Crystal	Symmetry	System	Functional	Remark	Result
Ga1 S1 Se1 Tl1	-	two-dimensional crystal	PBE	doubtful	ionization energy 5.5 eV
Li2 O6 W1 Zr1	R3	-	PBEsol	-	ΔHf -2.6 eV per atom